Cu3Au-type HfIr3 by WC → density of states within about 0.4 eV of the Fermi level 0.725 states/eV per atom
Li2Se [Fdd2] by GGA-PBEsol (remark: without LO-TO splitting) → highest zone-center phonon frequency 428 cm-1